Simulation summary

Task: estimate the RPBE+D3 result for an α-quartz O2Si(0001) slab (P3221) (film 9.1 angstroms in thickness) (remark: doubtful: it includes the strain energy of another functional's geometry).
Answer: surface formation energy 2.24 J/m^2
Measurements on O2Si (quartz, P3121) find a mean surface energy of 0.78 J/m² (powder).